With GGA-PBEsol, we obtain for Nb2O8RuW (Pmmm) a formation energy of -2.10 eV per atom. With SCAN, we obtain for Al4MgO8Zn (Cm) (remark: doubtful: it includes the strain energy of another functional's geometry) a formation energy of -3.01 eV per atom. With MACE-MPA-0 (machine-learned potential), we obtain for AlAsGaN (Pmm2) (remark: doubtful: it relaxed to a cell whose proportions differ from the given one's by over 8%) a formation energy of -0.44 eV per atom. With rev-vdW-DF2, we obtain for Bi3GeSbTe7 (P3m1) a formation energy of -0.18 eV per atom. Calculations on HfO6Sr2Ti (P4/mmm) with MACE-MPA-0 (machine-learned potential) yield a formation energy of -3.40 eV per atom. With PET-OMat-S (machine-learned potential), we obtain for laitakarite (Bi4Se3) (R-3m) (remark: doubtful: it includes the strain energy of another functional's geometry) a formation energy of -0.24 eV per atom. With AM05, we obtain for K2AgVSe4 (Fddd) a formation energy of -0.82 eV per atom. Calculations on Hf2N4Si (R3m) with GGA-PBE yield a formation energy of -1.37 eV per atom. With MACE-MPA-0 (machine-learned potential), we obtain for Cd2SbI (R-3m) a formation energy of -0.22 eV per atom. Calculations on AlGa5P6 (Pm) with GGA-PBEsol yield a formation energy of -0.43 eV per atom. Calculations on HfN4Ta3 (R-3m) with GGA-PBEsol yield a formation energy of -1.30 eV per atom. With PET-OMat-S (machine-learned potential), we obtain for I6K2PbSn (P4/mmm) a formation energy of -0.99 eV per atom.